Br5ClGa2Rb2 (P1) by r2SCAN+D3(BJ)-ATM (remark: doubtful: it includes the strain energy of another functional's geometry) -> formation energy -1.60 eV/atom
BiInO4 (C2/c) by PET-OMat-S (machine-learned potential) -> lowest optical phonon at the zone centre (negative if imaginary) 83.73 cm⁻¹
chalcopyrite As2GeZn, +3.6% biaxial strain in the (001) plane, other dimensions held by Hartree-Fock -> energy relative to the unstrained cell 30.61 meV/atom, mean in-plane stress, positive in tension 5.302 GPa
O7Si2SnTi (C2) by r²SCAN -> lowest optical phonon at the zone centre (negative if imaginary) 15.14 cm⁻¹, mean electronic relative permittivity 4.991, long-wavelength refractive index (mean over directions) 2.234
Br3Na (P-1) by r²SCAN -> lowest optical phonon at the zone centre (negative if imaginary) 27.11 cm⁻¹
As4Ge2K3Rb (Cm) by DD-r2SCANH -> calculated smallest direct gap 2.164 eV
O2Te (Fdd2) by HSE06 (remark: doubtful: two programs disagree under PBEsol) -> lattice constant a 8.257 Å
Sb4Se3 (R-3m), +2% uniaxial strain along [1-100], other dimensions held by rVV10 -> lowest optical phonon at the zone centre (negative if imaginary) 23.49 cm⁻¹
InTaO4 (Cmmm), +4.5% biaxial strain in the (001) plane by LDA -> calculated band gap 2.11 eV
VGaFe2 (P4/mmm) by r²SCAN -> calculated band gap 0.00 eV
GaMo2Ni (F-43m) by LDA -> volume 13.6 Å³/atom
Ag2BeS4Si (I-4) by PBEsol -> elastic constant C33 93.47 GPa, elastic constant C44 26.45 GPa, Poisson's ratio (Hill average) 0.359, longitudinal speed of sound in a polycrystal 5.139 km/s, transverse speed of sound in a polycrystal 2.412 km/s, elastic Debye temperature 305.4 K
GaInLu2N4 (Amm2) by HSE12s+SOC -> volume 15.0 Å³/atom
Cl6K3Sc (R-3), +2.4% uniaxial strain along [0001] by LDA -> volume 28.0 Å³/atom
AgBa2 (P-3m1) by PET-OMAD-S (machine-learned potential) -> elastic constant C44 23.15 GPa, Poisson's ratio (Hill average) 0.149, longitudinal speed of sound in a polycrystal 2.499 km/s, transverse speed of sound in a polycrystal 1.605 km/s, elastic Debye temperature 142.3 K
ClI2K3 (P-3m1) by r²SCAN -> lowest optical phonon at the zone centre (negative if imaginary) 45.81 cm⁻¹
CsGaHN (P3m1) by r2SCAN+D4 -> mean electron effective mass 0.44 m_e
ZnPd5Al4 (P4/mmm) by PBEsol -> lowest optical phonon at the zone centre (negative if imaginary) 65.02 cm⁻¹, resistivity from phonons at 300 K (in the basal plane) 9.134 μΩ cm, resistivity from phonons at 300 K (along c) 9.904 μΩ cm, electron-phonon coupling constant λ 0.434, electrons' mean free path at 300 K 12.09 nm
Cl5Cs2Ga (I4mm) by PBEsol -> mean electronic relative permittivity 2.693, long-wavelength refractive index (mean over directions) 1.641, birefringence (extraordinary less ordinary index) -0.039
SrMgSeTe (R3m) by r²SCAN -> formation energy -1.64 eV/atom
Ge6S5Se (P-3m1) by MACE-MPA-0 (machine-learned potential) -> volume 20.7 Å³/atom
ScInAl2N4 (R-3m) by SOGGA -> hole mass (harmonic mean over directions) 0.682 m_e, shear modulus (Hill average) 150.9 GPa, Young's modulus (Hill average) 370.5 GPa, elastic constant C11 447.1 GPa, elastic constant C12 130.6 GPa
LiO8 (P-1) by HSE06+D3(BJ) -> density of states within about 0.2 eV of the Fermi level 0.122 states/eV per atom
Ba3InO (Pm-3m) by r²SCAN -> density of states within about 0.2 eV of the Fermi level 0.938 states/eV per atom, shear modulus (Hill average) 15.98 GPa, Young's modulus (Hill average) 41.65 GPa, elastic constant C11 52.32 GPa, elastic constant C12 26.87 GPa, elastic constant C44 18.60 GPa